{"compound": "In1 Lu1 O8 Ta2", "space_group": "P2, No. 3", "method": "HSE06", "remark": "doubtful: it includes the strain energy of another functional's geometry", "formation energy referenced to the P2/c phases of InTaO₄ and LuTaO₄ [meV/atom]": 5.163}